CuAl [P2/m], (100) surface; DFT (r2SCAN); vacuum work function 4.29 eV
MgPt2Al2 [I4/mmm], (114) surface; DFT-PBEsol; vacuum work function 4.18 eV
tantalum hemicarbide [R-3m], (10-17) slab; DFT (r2SCAN); vacuum work function 3.86 eV
Ti4CoBe3 [R-3m], (01-15) slab; DFT (r2SCAN); vacuum work function 3.94 eV
Hf5Pb2B8 [R-3m], (0001) slab; DFT (r2SCAN); vacuum work function 4.53 eV
Y3C2 [P-3m1], (0001) slab; r²SCAN+rVV10; vacuum work function 3.67 eV
Pd7B4 [P2_1/c], (100) slab; DFT (r2SCAN); vacuum work function 4.82 eV
Sr4Zn4Ge19 [I-43m], (100) surface; DFT (r2SCAN); vacuum work function 3.91 eV
HfZn [Pm-3m], (211) surface; DFT (r2SCAN); vacuum work function 3.89 eV
Ca2Cu6P5 [I4/mmm], (107) slab; DFT (r2SCAN); vacuum work function 4.17 eV
HfCo5 [F-43m], (210) slab; DFT (r2SCAN); vacuum work function 4.07 eV
Y3Pt4Al7 [C2/m], (20-3) surface; DFT (r2SCAN); vacuum work function 3.53 eV